Simulation summary

Ti4RuAlN2 [P-6m2] / HISS / calculated band-gap energy 0.00 eV
GaNi₂Sc₂ [Immm, no. 71] / DFT (PBEsol) / ΔH_f -0.63 eV atom⁻¹